First-principles data

When an ultrathin sheet of Zr3NbTe8 (#166) (2-layer-thick film) is calculated with LDA (remark: doubtful), the DOS within ~0.2 eV of EF is 0.283 states/eV per atom.
When Nb2CoSi2 (#71) is calculated with PBEsol (remark: doubtful: it relaxed to a cell whose proportions differ from the given one's by over 8%), the theoretical electronic band gap is 0.00 eV.
When the point defect Cu_Ag in RhCo3PtAg (#8) (1 in every 6 substituted) is calculated with r2SCAN, the unit-cell parameter a is 8.741 Å, the length of lattice vector b is 2.703 Å, the length of lattice vector c is 7.423 Å, the ⟨d⟩ from the doped site to its 12 NNs is 2.637 Å and the relative change in mean atomic volume is -1.226 %.
When Pb substituting for Ga in Ga2Te5 (I4/m) (1 in 16) is calculated with PBEsol (remark: doubtful: the moment doesn't fit the electron count, so bands are partly filled on this k-mesh), the net magnetic moment of the simulation cell (spin only) is 0.566 μ_B and the highest spin magnetic moment among all atomic sites is 0.050 μ_B.
We ran PBEsol on the (11-20) surface of Co2NiCu (P3m1) (3.7 Å film) and found that its specific surface energy is 2.66 J m-2.
When IrNi5 (Amm2) is calculated with optB88-vdW, the DOS within ~0.4 eV of EF is 1.632 states/eV per atom, the degree of spin polarisation around EF is -45.16 % and the highest spin magnetic moment among all atomic sites is 0.742 μ_B.
When Hf2WTiTe8 (#12) is calculated with r2SCAN+rVV10, the mean interatomic distance between hafnium and its 6 nearest neighbouring atoms is 2.850 Å.
When Zn substituting for Si in Mg3Y3PtSi2 (P31m) (1 in 12) is calculated with r2SCAN+D3(BJ)-ATM+SOC, the DOS within ~0.4 eV of EF is 0.390 states/eV per atom.
We ran WC on the (010) surface of PbN3Br (Pnma) (4.2 Å film) and found that its theoretical electronic band gap is 2.96 eV.
When Ca2Cu3 (#164) is calculated with PBEsol, the bulk modulus B is 39 GPa.
We ran r2SCAN on a (110)-oriented surface of La2RuPd (#225) (7.5 Å thick) and found that its DOS within ~0.2 eV of EF is 0.766 states/eV per atom.
When HfTi7Zn4N4 (#164) (middle pair) is calculated with HSE06 (remark: doubtful: it includes the strain energy of another functional's geometry), the pair interaction energy (negative = attractive) is -0.023 eV.
When the point defect Ge_As in a sheet of MnAsS4 (1 in every 6 substituted) is calculated with r2SCAN, the DOS within ~0.4 eV of EF is 0.168 states/eV per atom, the degree of spin polarisation around EF is -7.80 %, the net magnetic moment of the simulation cell (spin only) is 13.79 μ_B and the highest spin magnetic moment among all atomic sites is 2.828 μ_B.
When the neutral point defect Ag_i in RbAgPtF6 (#149) (periodic cell with 27 atoms) is calculated with LDA (remark: doubtful: it relaxed to a cell whose proportions differ from the given one's by over 8%), the net magnetic moment of the simulation cell (spin only) is 0.339 μ_B and the highest spin magnetic moment among all atomic sites is 0.059 μ_B.
We ran r2SCAN+rVV10 on the point defect I_Se in a sheet of vanadium diselenide (VSe2) (doped with 12.5% iodine) (remark: doubtful) and found that its vacuum work function is 4.79 eV.
We ran PBEsol on ZrTiGe2Te2 (#99) and found that its unit-cell parameter a is 3.788 Å and its length of lattice vector c is 8.338 Å.
When Ag2Sn (C2/m) is calculated with LDA, the DOS within ~0.4 eV of EF is 0.329 states/eV per atom.
We ran HSE06 on the point defect C_P (9-fold site) in MgCo6P4 (#187) (1 in every 12 substituted) and found that its DOS within ~0.4 eV of EF is 0.285 states/eV per atom.
When the point defect Ge_In in indium(III) phosphate (InPO4) (#141) (1 in every 6 substituted) is calculated with HSE06 (remark: doubtful: it includes the strain energy of another functional's geometry), the energy of substitution is 2.98 eV.
We ran r2SCAN+D4 on the point defect Ca_Mg in SrMg2H6 (#162) (1 in every 6 substituted) and found that its theoretical largest energy gap near the Fermi level is 3.339 eV and its theoretical HOMO-LUMO gap is 3.339 eV.
When the point defect Bi_Te (site 4 of 4) in Ga8Te4SeS3 (#6) (1 in every 8 substituted) is calculated with PBEsol+D3(BJ) (remark: doubtful: it includes the strain energy of another functional's geometry), the energy of substitution is 1.19 eV.
We ran TASK on NiTeS2 (#166) and found that its DOS within ~0.4 eV of EF is 0.697 states/eV per atom.
When SrCo2Sb2 (#139) is calculated with PBEsol, the magnetic moment is 0.31 μ_B/atom.
We ran r2SCAN on La4Zn4AlIn3 (#6) and found that its bulk modulus B is 55 GPa.
When the neutral point defect Zn_Ge in Ag2ZnGeTe4 (#121) (periodic cell with 32 atoms) is calculated with TASK, the DOS within ~0.4 eV of EF is 0.322 states/eV per atom.
We ran PET-OMAD-S (machine-learned potential) on In4Al2P3Sb2As (#146) and found that its isotropic aggregate VS is 2.291 km/s and its θD^el is 255.0 K.
When the (100) surface of La3PtTe2 (I4/mmm) (4.5 Å film) is calculated with r2SCAN (remark: doubtful), the DOS within ~0.2 eV of EF is 1.265 states/eV per atom.
When ZrTi4Co (P4/mmm) is calculated with EAM (force field) (remark: doubtful: it relaxed to a cell whose proportions differ from the given one's by over 8%), the lowest ω_opt(Γ) (< 0 if imaginary) is 96.67 cm-1.
We ran r2SCAN+SOC on Y3ZnGa3Ge2 (#189) (remark: doubtful: it includes the strain energy of another functional's geometry) and found that its heat of formation is -0.69 eV/atom.
When Co3Ga3Ge (R-3m) is calculated with r2SCAN+rVV10, the DOS within ~0.4 eV of EF is 0.396 states/eV per atom, the degree of spin polarisation around EF is 11.92 % and the highest spin magnetic moment among all atomic sites is 0.594 μ_B.
We ran SevenNet-l3i5 (machine-learned potential) on a neutral Mg-on-Ru antisite in Mg2RuH6 (Fm-3m) (72-atom cell, from the pure elements) and found that its formation energy is 2.50 eV.
When a (001)-oriented surface of barium tellurate (BaTeO4) (#14) (6.8 Å thick) is calculated with HSE06, the theoretical electronic band gap is 4.32 eV.